With r²SCAN, we obtain for ZrO2 (polar orthorhombic, No. 29) doped with Y and Nb on 6.25% and 6.25% of the cation sites respectively (film orientation (001), biaxial strain -2%, alloy model: one Zr28Y2Nb2O64 SQS, domain state: single, tensor axes: 1 = long axis, 3 = P direction from the fluorite reference) (remark: not checked against measurements) an elastic stiffness constant C44 of 86 GPa, an elastic stiffness constant C55 of 93 GPa and an elastic stiffness constant C66 of 138 GPa.

With HSE06 at r²SCAN's lattice, we obtain for the N_i-O_i complex in Si-I (charge -1, Cs symmetry, local vibrational mode: the highest of 5, an asymmetric Si-O-Si stretch) a harmonic wavenumber for a supercell of 64 lattice sites with single-k-point sampling of 1027 cm-1.

Calculations on the reaction [C2H3O2]* + Ru(tmm)(CO)3 → [C2H3O2]Ru(tmm)(CO)2* + CO (Ru(tmm)(CO)3 = tricarbonyl(trimethylenemethane)ruthenium) at a full inhibitor layer of acetic acid (bound by AcOH + OH* → C2H3O2* + H2O; 4.5 per nm²) on hydroxylated m-ZrO2(-111), bridging OH coverage 4.5 nm⁻² (simulation cell cross-section 1.33 nm²) with r²SCAN+rVV10 yield a Bader net atomic charge of the reacting O at the saddle point of -1.25 e, a Bader net atomic charge of the reacting Ru at the saddle point of 0.88 e and a Bader net atomic charge of the reacting C at the saddle point of 1.18 e.

Calculations on SiH3OC(CH3)(CHC(CH3)(O)) adsorbed on Mo(321) with rev-vdW-DF2 (remark: this method missed its lab check; a lower, chelated state may have been missed; some starts fell apart, so it may be short-lived) yield an energy of adsorption (negative = exothermic) of -4.22 eV and a formation energy referenced to gas-phase CH4, H2O, SiH4 and H2 of 0.92 eV.

Calculations on an isolated neutral Cu–Se atom pair (pair energy minus the sum of the isolated-atom energies, lowest state found) with scalar-relativistic LDA (remark: not checked against measurements) yield a V(r = 0.25 Å) of 10040.4 eV, a V(r = 0.3 Å) of 6626.7 eV, a V(r = 0.35 Å) of 4379.2 eV, a V(r = 0.4 Å) of 2989.5 eV, a V(r = 0.45 Å) of 2126.5 eV and a V(r = 0.5 Å) of 1553.6 eV.

Calculations on cadmium-doped ZnO, hexagonal BN-like polymorph with planarity enforced, 33.3% cation-site doping (zero pressure, one Zn32Cd16O48 SQS) with LDA (remark: not checked against measurements) yield an energy relative to the wurtzite phase of 100.5 meV per formula unit.

Calculations on a C dangling bond (backed by three C, a C on a Si site of the top layer) with added Cl near the interface of SiO2 on the polar faces of 4H-SiC (model 4) (1.1 Å into the 4H-SiC from its (0001) silicon-face interface with SiO2 (interface 1)) with HISS (remark: one site in one model; the site was built around H, so may be tight; a lower structure may be missing; not checked against measurements) yield a binding energy of Cl relative to a free Cl atom (positive if bound), charge state 0 before and after binding of 2.42 eV, a binding energy of Cl relative to the gas-phase atom (Fermi energy at the valence-band maximum of 4H-SiC, positive if favourable) of 0.76 eV, a BE w.r.t. free Cl atom (positive = bound, midgap E_F in 4H-SiC) of 2.42 eV and a binding energy with respect to free atomic chlorine for a Fermi level at the 4H-SiC conduction-band edge (positive means favourable) of 2.42 eV.

Calculations on the aqueous cleavage of the B-F bond of [B(OH)3-F]⁻ by water (3 further explicit waters, in pure water, dissociative path) with ωB97M-V/SMD//B3LYP-D4 (remark: this method missed its lab check) yield an in vacuo electronic energy contribution to the free energy of activation at 25 °C of -93.3 kJ/mol, a continuum solvation contribution to ΔG‡ at 25 °C of 81.5 kJ/mol, a ZPE correction to the activation free energy at 25 °C of 10.0 kJ/mol, a thermal enthalpy component of the free energy barrier at 25 °C of -2.4 kJ/mol and a -TΔS term in the Gibbs free energy barrier at 25 °C of 45.6 kJ/mol.